DFT results

Fe7Co in Cmmm, +3.6% shear strain between [010] and [001] / PET-OMat-S (machine-learned potential) / energy relative to the unstrained cell: 2.615 meV/atom / shear stress: 2.046 GPa
tetragonal ordered InP$_{0.5}$As$_{0.5}$ in P$\bar{4}$m2, uniaxially strained by +3% along [001] / PET-OMAD-S (machine-learned potential) / energy relative to the unstrained cell: 3.731 meV/atom / uniaxial stress, positive in tension: 1.548 GPa